monoclinic Cs3LiU2Se6 (C2/m) by r2SCAN+rVV10 → Drude plasma frequency 0.38 eV, rms electron group velocity at EF 1.10 ×10⁵ m/s, bulk resistivity × electron mean free path 402 ×10⁻¹⁶ Ω m², minimum plasma frequency 0.06 eV, maximum plasma frequency 0.56 eV, resistivity–mean free path product along the best axis 194 ×10⁻¹⁶ Ω m²
monoclinic Ca2YRhO6 (P2_1/c) by DFT (r2SCAN) → Drude plasma frequency 1.42 eV, rms electron group velocity at EF 1.58 ×10⁵ m/s, bulk resistivity × electron mean free path 42.2 ×10⁻¹⁶ Ω m², minimum plasma frequency 1.27 eV, maximum plasma frequency 1.52 eV, resistivity–mean free path product along the best axis 37.2 ×10⁻¹⁶ Ω m²
hexagonal Y2Zn6Sn3 (P-62m) by DFT (r2SCAN) → Drude plasma frequency 2.57 eV, rms electron group velocity at EF 5.16 ×10⁵ m/s, bulk resistivity × electron mean free path 39.3 ×10⁻¹⁶ Ω m², minimum plasma frequency 2.47 eV, maximum plasma frequency 2.77 eV, resistivity–mean free path product along the best axis 33.6 ×10⁻¹⁶ Ω m²
Y3RuGe2 (Pnma) by DFT (r2SCAN) → Drude plasma frequency 1.48 eV, rms electron group velocity at EF 1.77 ×10⁵ m/s, bulk resistivity × electron mean free path 45.6 ×10⁻¹⁶ Ω m², minimum plasma frequency 0.80 eV, maximum plasma frequency 2.26 eV, resistivity–mean free path product along the best axis 21.1 ×10⁻¹⁶ Ω m²